1. (0001) face of beta-Si3N4 bearing 6.0 NH2 and 6.0 NH species per square nanometre, N atom (in Cl2H2NSi; bonded to 2 H and Si; donating an H bond to N) of the adsorbed product of the step N-SiCl3* + NH3 → N-SiCl2(NH2)* + HCl (earlier: SiCl4 binds at N-H and loses Cl as HCl), coverage 0.67 per nm²: r2SCAN+rVV10 (remark: the product may have lower forms) shortest bond length N-H 1.01 Å, longest bond length N-H 1.02 Å, bond length N-Si 1.69 Å, hydrogen-bond length from H to its acceptor (donated to N) 2.08 Å, height above the adsorbate-free surface's top heavy atom 2.0 Å
2. CF3COOH adsorbed on clean Si(100)-(2×2), primitive cell, buckled dimers, coverage 0.85 per nm², intact: ωB97M-V//r2SCAN+rVV10 (remark: the same calculation in r2SCAN+rVV10 missed its lab check; at best metastable, as a reacted form is lower in r2SCAN+rVV10) adsorption energy (negative if bound) -2.24 eV
3. ZnO, Zn monovacancy complexed with a Cu-for-Zn substitution (V(Zn)–Cu(Zn)), charge -1, spin 1, about Cs symmetry, nucleus: Zn with 4 O at 1.94 to 1.99 Å, 3.21 Å from the atom with the most spin, mean of 2 alike: hybrid DFT (HSE06) quadrupole coupling eQVzz/h of ⁶⁷Zn 8.25 MHz, field-gradient asymmetry η 0.55, net spin on the atom (in its Voronoi cell) 0.005 electrons, net s spin on the atom (in its PAW sphere) -0.003 electrons, net p spin on the atom (in its PAW sphere) -0.002 electrons, net d spin on the atom (in its PAW sphere) 0.009 electrons
4. SiO2-on-Si(001) system compressed by 1.5% along both in-plane axes, O atom (bonded to 3 Si at 1.76 to 1.86 Å; 2.6 Å from the defect's centre; 1.6 Å into the Si from the interface) at interstitial H (charge +1; 0.5 Å into the amorphous SiO2 from the interface) in a stack: PBEsol ΔSCF on HSE06 geometries (remark: atoms' shifts narrowly missed their lab check; one small model of the interface; includes a wider rearrangement of the stack; a final state kept from drawing electrons into an empty level) core-level O 1s binding-energy shift (relative to the same atom without the defect) 2.00 eV, initial-state part of the O 1s shift (relative to the same atom without the defect) 2.44 eV, final-state (screening) part of the O 1s shift (relative to the same atom without the defect) -0.44 eV
5. amorphous multicomponent oxide with In, Ga and Zn cations in a mole ratio of 4:1:1, H atom (neighbours In at 2.09 Å (which has 5 O), In at 2.18 Å (5 O), In at 2.18 Å (5 O); nearest O at 2.39 and 2.59 Å) at an O vacancy holding two H (charge 0; as two H on metals; the missing O was bonded to 3 In and 1 Ga; nearest metals In at 2.2 Å, In at 2.2 Å, In at 2.2 Å, Ga at 2.3 Å and In at 3.1 Å): HSE06 on r2SCAN geometries (remark: such values missed their lab check, which had only other elements; a learned potential made the glass) quadrupole coupling C_Q of ²H -0.017 MHz, field-gradient asymmetry η 0.86
6. the Ti-terminated rock-salt TiN(111) / Al-terminated θ-CuAl2(110) junction, listed from the bottom up, matched at 19:7 surface cells, strained by up to 1.4%, each crystal's close-packed rows turned from the last one's by 10°: r2SCAN + Landauer transport (remark: this method missed its lab check on sharp joins of pure metals; an idealized interface; may not be converged) specific resistance 2.18 fΩ m², mean electron reflection probability (incident from the lower TiN) 75.6 %, mean electron reflection probability (incident from the upper CuAl2) 64.7 %, Landauer conductance per area 0.3212 ×10¹⁵ S/m²
7. amorphous multicomponent oxide with In, Ga and Zn cations in a mole ratio of 1:1:2, In atom (neighbours O at 2.01, 2.10, 2.21, 2.23 and 2.28 Å; nearest metal Zn at 3.01 Å; 2.24 Å from the defect) at an O vacancy (charge +1; the missing O was bonded to 1 In, 1 Ga and 2 Zn; nearest metals Zn at 1.9 Å, Zn at 1.9 Å, In at 2.2 Å, Ga at 2.9 Å and Ga at 3.6 Å): HSE06 on r2SCAN geometries (remark: not checked against measurements; a learned potential made the glass; it may ionize in a larger cell; this method's Ga and In couplings were 30 to 70% too small in two measured radicals; the isotropic part lacks core polarization; this form is never the stable one in HSE06) isotropic ¹¹⁵In hyperfine coupling 208 MHz, principal ¹¹⁵In hyperfine value (smallest in size) 186 MHz, principal ¹¹⁵In hyperfine value (middle in size) 192 MHz, principal ¹¹⁵In hyperfine value (largest in size) 247 MHz
8. gas-phase reaction [InCl2(NEtMe)]2 → 2 InCl2(NEtMe): a collision-limit estimate on ωB97M(2)//PBE0-D3(BJ) (remark: not checked against measurements) log10 of an upper bound on the high-pressure rate constant in s⁻¹ (200 °C) -7.4, log10 of an upper bound on the high-pressure rate constant in s⁻¹ (300 °C) -2.5, log10 of an upper bound on the high-pressure rate constant in s⁻¹ (400 °C) 0.9
9. a-Ga-Zn-O (cation ratio Ga:Zn = 2:1), O atom (bonded to 2 Ga and 1 Zn; 3.03 Å from the defect) at interstitial H (charge -1; as a hydroxyl; nearest metals Zn at 2.6 Å, Zn at 2.6 Å, Zn at 2.6 Å, Zn at 2.7 Å and Zn at 2.7 Å): LAK on r2SCAN geometries (remark: such values missed their lab check; a learned potential made the glass; metals trap two of the electrons, and in HSE06 such forms are almost never as stable as charge +1; includes a lasting rearrangement of the glass; the sign means little, as η is near 1) quadrupole coupling C_Q of ¹⁷O 3.44 MHz
10. gaseous C4F10, name: decafluorobutane: ωB97X-D3(BJ) Hirshfeld charge on each F atom -0.07 e, least positive Hirshfeld charge on one C atom 0.13 e, most positive Hirshfeld charge on one C atom 0.22 e
11. alpha-quartz SiO2, H in an interstitial position complexed with a P-for-Si substitution (H(i)–P(Si)), charge -1, spin 1/2, about C1 symmetry, nucleus: O with 1 Si at 1.59 Å and 1 P at 1.73 Å, 1.73 Å from the atom with the most spin: r2SCAN on HSE06 geometries (remark: this charge is never the stable one; in a test radical the isotropic part was over 25% off the all-electron value) isotropic ¹⁷O hyperfine coupling a -39.7 MHz, axial ¹⁷O hyperfine coupling b (A∥ = a + 2b) -15.0 MHz
12. polar Pca2₁ Hf0.5Zr0.5O2 with cation-site La and anion-site F fractions of 6.25% and 3.12% respectively, stress-free, one quasi-random Hf15Zr15La2O62F2 cell: HSE06 on r2SCAN+rVV10 geometries (remark: not checked against measurements) calculated band gap (counting any defect levels) 5.7 eV